C₁₄H₁₂F₂O₈Zn (C2/c) | r2SCAN+rVV10 | occupation n_2p per O atom: 4.8 | centroid of the occupied O 2p PDOS (E_VBM = 0): -4.53 eV | occupation n_2p per F atom: 5.3 | centroid of the occupied F 2p PDOS (E_VBM = 0): -5.81 eV
Sb₃AsS₆ (Cmc2₁) | r2SCAN+rVV10 | occupation n_5s per Sb atom: 1.8 | centroid of the occupied Sb 5s PDOS (E_VBM = 0): -8.18 eV | occupation n_5p per Sb atom: 2.4 | occupation n_4s per As atom: 1.8 | centroid of the occupied As 4s PDOS (E_VBM = 0): -10.26 eV | occupation n_4p per As atom: 2.7
CsYZnTe₂Se (Cmcm) | r2SCAN+rVV10 | occupation n_5p per Cs atom: 6.0 | centroid of the occupied Cs 5p PDOS (E_VBM = 0): -8.43 eV | occupation n_4d per Y atom: 1.9 | occupation n_3d per Zn atom: 10 | centroid of the occupied Zn 3d PDOS (E_VBM = 0): -6.89 eV | occupation n_5s per Te atom: 1.8
Ba3Fe2MoO9 (P-3m1) | r2SCAN+U | occupation n_2p per O atom: 5.1 | centroid of the occupied O 2p PDOS (E_VBM = 0): -2.01 eV
C₇H₉LiO₉S (P-1) | r2SCAN+rVV10 | occupation n_3p per S atom: 1.3 | centroid of the occupied S 3p PDOS (E_VBM = 0): -7.72 eV
Rb₄K₃AgF₈ (R-3m) | r²SCAN | occupation n_4p per Rb atom: 6.0 | centroid of the occupied Rb 4p PDOS (E_VBM = 0): -8.97 eV | occupation n_3p per K atom: 6.0 | centroid of the occupied K 3p PDOS (E_VBM = 0): -11.28 eV | occupation n_4d per Ag atom: 10 | centroid of the occupied Ag 4d PDOS (E_VBM = 0): -0.74 eV
CH₂ClF (HCFC-31) (P2₁) | r2SCAN+rVV10 | occupation n_2p per F atom: 5.4 | centroid of the occupied F 2p PDOS (E_VBM = 0): -4.15 eV
Rb4TlLa3O8 (R-3m) | r²SCAN | occupation n_5d per La atom: 1.2 | centroid of the occupied La 5d PDOS (E_VBM = 0): -1.51 eV | occupation n_4f per La atom: 0.2 | centroid of the occupied La 4f PDOS (E_VBM = 0): -0.61 eV | occupation n_2p per O atom: 4.9 | centroid of the occupied O 2p PDOS (E_VBM = 0): -0.94 eV
Ba6As2PO (P21/c) | r2SCAN+rVV10 | occupation n_5p per Ba atom: 5.9 | DOS-weighted average of E − EF over occupied Ba 5p states: -14.28 eV | occupation n_4s per As atom: 1.8 | DOS-weighted average of E − EF over occupied As 4s states: -10.07 eV | occupation n_4p per As atom: 4.8 | DOS-weighted average of E − EF over occupied As 4p states: -2.13 eV
MgPt₂ (I4₁/amd) | r²SCAN | occupation n_5d per Pt atom: 9.2 | DOS-weighted average of E − EF over occupied Pt 5d states: -3.12 eV
Y₂NiGe₃ (Pmm2) | r²SCAN | occupation n_4p per Ge atom: 3.0 | DOS-weighted average of E − EF over occupied Ge 4p states: -3.48 eV
SnSbAs (P3m1) | r2SCAN+rVV10 | occupation n_5s per Sn atom: 1.6 | DOS-weighted average of E − EF over occupied Sn 5s states: -6.99 eV | occupation n_5p per Sn atom: 2.3 | occupation n_5s per Sb atom: 1.7 | DOS-weighted average of E − EF over occupied Sb 5s states: -9.12 eV | occupation n_5p per Sb atom: 3.1
La₂Mg₁₇ (P6₃/mmc) | r²SCAN | occupation n_5d per La atom: 3.1 | DOS-weighted average of E − EF over occupied La 5d states: -1.15 eV | occupation n_4f per La atom: 0.1 | DOS-weighted average of E − EF over occupied La 4f states: -0.77 eV
Ga₅P₃Te₃ (Pmm2) | r2SCAN+rVV10 | occupation n_4s per Ga atom: 1.1 | DOS-weighted average of E − EF over occupied Ga 4s states: -8.48 eV | occupation n_4p per Ga atom: 1.9 | occupation n_3p per P atom: 3.7 | DOS-weighted average of E − EF over occupied P 3p states: -4.72 eV | occupation n_5s per Te atom: 1.7
K₅Zr₂F₁₃ (C2/m) | r²SCAN | occupation n_3p per K atom: 6.0 | centroid of the occupied K 3p PDOS (E_VBM = 0): -9.22 eV | occupation n_4d per Zr atom: 1.5 | centroid of the occupied Zr 4d PDOS (E_VBM = 0): -2.41 eV | occupation n_2p per F atom: 5.7 | centroid of the occupied F 2p PDOS (E_VBM = 0): -1.27 eV
V₃WCr₄ (P4/mmm) | r²SCAN | occupation n_3d per V atom: 3.9 | DOS-weighted average of E − EF over occupied V 3d states: -1.56 eV | occupation n_5d per W atom: 4.9 | DOS-weighted average of E − EF over occupied W 5d states: -2.81 eV | occupation n_3d per Cr atom: 5.2 | DOS-weighted average of E − EF over occupied Cr 3d states: -1.68 eV
Zr5Ge4 (P63/mcm) | r²SCAN | occupation n_4d per Zr atom: 3.1 | DOS-weighted average of E − EF over occupied Zr 4d states: -1.92 eV | occupation n_4s per Ge atom: 1.3 | DOS-weighted average of E − EF over occupied Ge 4s states: -8.73 eV | occupation n_4p per Ge atom: 3.0 | DOS-weighted average of E − EF over occupied Ge 4p states: -2.71 eV
La3Ir2CuIn3 (P-62m) | r²SCAN | occupation n_5d per La atom: 2.2 | DOS-weighted average of E − EF over occupied La 5d states: -2.48 eV | occupation n_4f per La atom: 0.2 | DOS-weighted average of E − EF over occupied La 4f states: -1.65 eV | occupation n_5d per Ir atom: 8.1 | DOS-weighted average of E − EF over occupied Ir 5d states: -2.22 eV
DyCuSn (P6₃mc) | r²SCAN | occupation n_5p per Sn atom: 3.3 | DOS-weighted average of E − EF over occupied Sn 5p states: -2.71 eV
C₆H₉NO₃ (Pca2₁) | r2SCAN+rVV10 | occupation n_2p per C atom: 2.6 | centroid of the occupied C 2p PDOS (E_VBM = 0): -4.09 eV | occupation n_1s per H atom: 0.7 | centroid of the occupied H 1s PDOS (E_VBM = 0): -4.35 eV | occupation n_2p per O atom: 4.5 | centroid of the occupied O 2p PDOS (E_VBM = 0): -3.43 eV
FePd₂ (I4/mmm) | r²SCAN | occupation n_3d per Fe atom: 6.4 | DOS-weighted average of E − EF over occupied Fe 3d states: -3.95 eV | occupation n_4d per Pd atom: 9.4 | DOS-weighted average of E − EF over occupied Pd 4d states: -3.10 eV
C14H19NO4 (P-1) | r2SCAN+rVV10 | occupation n_2p per N atom: 2.3 | centroid of the occupied N 2p PDOS (E_VBM = 0): -7.22 eV
Cs₂(O₂)Br (C2/m) | r2SCAN+rVV10 | occupation n_5p per Cs atom: 6.0 | centroid of the occupied Cs 5p PDOS (E_VBM = 0): -8.08 eV | occupation n_4p per Br atom: 5.8 | centroid of the occupied Br 4p PDOS (E_VBM = 0): -2.03 eV | occupation n_2p per O atom: 4.3 | centroid of the occupied O 2p PDOS (E_VBM = 0): -4.23 eV
Ba₂ZnGa₃ (Cm) | r²SCAN | occupation n_4p per Ga atom: 2.7 | DOS-weighted average of E − EF over occupied Ga 4p states: -1.93 eV